First-principles data

r2SCAN+U+rVV10 shifted to the HSE06 gap predicts that CoF2O2 [P2/c, #13] has an electronic permittivity of 2.20 and a birefringence at 589 nm of 0.087.